Computed values

V_O defect in the interface region of a-HfO2 on a-SiO2, interface model 2, 2.6 Å into the amorphous HfO2 from interface 1, total charge 0, reaction: the O vacancy + H2 → 2 H on its cations by HSE06 (remark: one path at one site in one model; not checked against measurements) => E_IS − E(site⁰) − E(H2, gas) 0.70 eV, energy of the transition state with respect to the neutral site plus free H2 1.32 eV
an N vacancy near the interface of SiO2 on GaN(1-100), 6.2 Å into the GaN from interface 1, at a site bonded to 4 Ga by HSE06 (remark: one site in one model; this method missed its lab check) => (+1/0) charge transition level above the a-SiO2 VBM 3.82 eV, CTL (+1/0) depth below the a-SiO2 CBM 3.65 eV, E_t − E_v (0/-1), GaN 3.08 eV, energy from the 0/-1 defect transition level up to the GaN CBM 0.13 eV, (0/-1) charge transition level above the a-SiO2 VBM 3.97 eV, CTL (0/-1) depth below the a-SiO2 CBM 3.50 eV
wurtzite AlN (#186), complex formed by substitutional yttrium on the aluminum site and substitutional zirconium on the aluminum site, charge 0, spin 1/2, about Cs symmetry, nucleus: Y with 5 N at 2.16 to 2.93 Å, part of the defect, 3.15 Å from the atom with the most spin by DD-PBE0 on HSE06 geometries => N↑ − N↓ in the atom's Voronoi cell 0.097 electrons
zinc-blende GaAs (#216), complex formed by arsenic on the gallium site and substitutional tellurium on the arsenic site, most stable geometry for each charge state by HSE06 => ε(+1/0) − E_VBM at ΔV/V = -1.5% (hydrostatic) 1.326 eV, E_v-referenced +1/0 charge-state transition energy at -2% biaxial strain in the (001) plane, most favourable orientation 1.218 eV, (+1/0) charge transition level above the VBM at -1% strain under uniaxial stress along [110], most favorable defect orientation 1.262 eV
diffusion of the pair of substitutional B and a vacancy on Si sites along the (131) twin boundary in C54 TiSi2, a < b < c by r²SCAN (remark: not checked against measurements) => defect segregation energy, E_seg, from the TiSi2 bulk to the boundary (negative for attraction) -1.66 eV
PtAl2 (#225), isolated [100] nanowire with a diameter of 0.94 nm, made, 24 atoms/cell, cell formula Al16Pt8 by RPBE on rescaled r²SCAN geometries => g(E_F), electronic density of states per atom at the Fermi level 0.378 states/(eV atom)
H at an interstitial site in amorphous In-Ga oxide (In:Ga = 1:2 at. ratio), avg. over sites by HSE06 (relaxed in HSE06) + transition-state theory with r²SCAN prefactors (remark: a learned potential made the glass; not checked against measurements; leaves out hops that are too fast for the theory, which lowers the mean) => log10 of the proton hop rate (s⁻¹) to another O, lowest-barrier hop, charge state +1, 250 °C 6.0, log10 of the proton hop rate (s⁻¹) to another O, lowest-barrier hop, charge state +1, 400 °C 7.6
4H-SiC (#186), complex formed by substitutional vanadium on the silicon site and a fluorine interstitial, 4H polytype, charge -1, spin 1/2, on the hexagonal site of Si, about Cs symmetry, nucleus: Si with 4 C at 1.85 to 1.90 Å, 3.1 Å from the atom with the most spin, mean of 2 alike by PBEsol on HSE06 geometries (remark: a mean over unlike nuclei or directions; the isotropic part lacks core polarization) => A_iso(²⁹Si) -30.9 MHz, anisotropic ²⁹Si hyperfine constant b (A∥ = a + 2b) -1.67 MHz
monolayer SnSiS2 in the SnS structure, Si and S on top, Sn and S at the bottom, zero-polarization structure, full cell relaxation by r²SCAN+rVV10 (remark: not checked against measurements; the gap closes away from the polar form, so it's sensitive to the k-mesh) => energy relative to the polar phase 347.70 meV per 4-atom cell
gas-phase oxidative addition Ir(acac)(cod) + CH4 → IrH(acac)(CH3)(cod), acac: acetylacetonate, cod: 1,5-cyclooctadiene by ωB97X-D3(BJ) (remark: a species has a lower, rearranged form) => entropy change of the reaction at 298 K and 1 bar -140.8 J/(mol K), zero-point energy correction to the reaction enthalpy 6.6 kJ/mol
gas-phase reaction Al(CH3)3 + HOSiH2OSiH2OH → Al(OSiH2OSiH2OH)(CH3)2 + CH4, path: direct proton transfer from the second OH; second reactant: a molecular model of a pair of neighbouring silanols; surface modeled: silica by ωB97M-V//ωB97X-D3(BJ) => Eckart tunneling correction factor for the highest transition state at 100 °C 1, Eckart tunneling correction factor for the highest transition state at 200 °C 1, Eckart tunneling correction factor for the highest transition state at 300 °C 1, Eckart tunneling correction factor for the highest transition state at 400 °C 1
cubic BN, substitutional zinc on the boron site, M_tot = 2 μ_B at q = +1, M_tot = 1 μ_B at q = 0 by r²SCAN (remark: one charge would lose its carrier to a band; depends on the cell's size; such values missed their lab check) => structural relaxation energy of the q = +1 state from the atomic positions of the q = 0 state 0.23 eV, Huang–Rhys factor in charge state +1, starting from the geometry of charge state 0 1.9, effective phonon frequency ħΩ for charge state +1 in the +1/0 configuration coordinate diagram 77 meV, structural relaxation energy of the q = 0 state from the atomic positions of the q = +1 state 0.23 eV, Huang–Rhys factor in charge state 0, starting from the geometry of charge state +1 1.9, effective phonon frequency ħΩ for charge state 0 in the +1/0 configuration coordinate diagram 84 meV
hydroxylated (-111) surface of monoclinic HfO2 with 2.3 terminal OH/nm² and 2.3 bridging OH/nm², band of the bend of OH bonded to two Hf (the highest in wavenumber of 4 such; one mode per cell) at the reacting site before the step O-H* + O-MoO2Cl* → (O)2MoO2* + HCl (earlier: MoO2Cl2 binds at O-H and loses Cl as HCl), supercell cross-section 1.3 nm² by GGA-PBEsol (remark: such values missed their lab check in r2SCAN+rVV10; other bonds also changed, which the equation doesn't show) => band position (harmonic approximation) 1110 1/cm
gaseous VCp, name: (cyclopentadienyl)vanadium by G0W0@ωB97X-D3(BJ)//ωB97X-D3(BJ) (remark: not checked against measurements) => binding energy of the occupied level numbered 7 from the HOMO, degenerate sets counted once 13.7 eV, binding energy of the occupied level numbered 8 from the HOMO, degenerate sets counted once 14.2 eV, binding energy of the occupied level numbered 9 from the HOMO, degenerate sets counted once 18.0 eV, binding energy of the occupied level numbered 10 from the HOMO, degenerate sets counted once 18.4 eV, binding energy of the occupied level numbered 11 from the HOMO, degenerate sets counted once 22.9 eV, binding energy of the occupied level numbered 12 from the HOMO, degenerate sets counted once 27.4 eV
wurtzite GaN (P63mc), B on Ga's site next to Li on Ga's site, net spin 1 μB at charge -1 and 0 μB at charge -2 by HSE06 (remark: such energies were too low in their lab check) => vertical PL energy, conduction band electron captured by the defect at q = -1 0.96 eV, vertical optical transition energy for electron ionization at q = -2 2.53 eV, photon energy of vertical emission on hole capture at charge -2, if radiative 0.69 eV, E_opt (vertical), hole photoionization to the valence band from charge -1 2.25 eV
clean Mo(100) + 10.1 Cl/nm², recoil ejection of Cl from the surface, one trajectory with 3.985 eV imparted along the outward normal to the topmost atom, Cl, held to the surface by 2 Cl-Mo bonds, 0.79 nm² surface cell at 0 K by r²SCAN molecular dynamics => increase in potential energy at t = 13.12 fs 0.83 eV, increase in potential energy at t = 24.69 fs 1.63 eV, increase in potential energy at t = 41.26 fs 2.36 eV, increase in potential energy at t = 57.94 fs 2.75 eV, increase in potential energy at t = 81.78 fs 2.86 eV